{"formula": "orthorhombic MgTi₂O₅(001) covered by cubic TiNiSn(110)", "xc": "r2SCAN+rVV10 with HSE06 band edges", "valence band offset ΔEv (positive if lower in MgTi₂O₅) [eV]": 3.56, "conduction band offset ΔEc (positive if lower in MgTi₂O₅) [eV]": -0.291}
{"formula": "tetragonal TlInSe₂(100) covered by cubic AlAs(111)A", "xc": "r2SCAN+rVV10 with HSE06 band edges", "valence band offset ΔEv (positive if lower in TlInSe₂) [eV]": -0.618, "conduction band offset ΔEc (positive if lower in TlInSe₂) [eV]": 0.414}